DFT results

HSE06 hybrid DFT predicts that Sb incorporated on the Ti sublattice (SbTi) in ScAgTiS4 (space group Imma, #74) (substitution level 1/4) (remark: doubtful: a missing or small moment may come from starting with too little spin, or none) has a calculated E_gap (HOMO-LUMO) of 0.000 eV, a total spin moment per cell of 0.000 Bohr magnetons and a largest atomic spin magnetic moment of 0.000 Bohr magnetons. r2SCAN meta-GGA gives a neutral N-on-P antisite (next to 4 Al) in In2Al2NP3 (space group P3m1) (32-atom cell) a calculated E_gap (HOMO-LUMO) of 0.000 eV.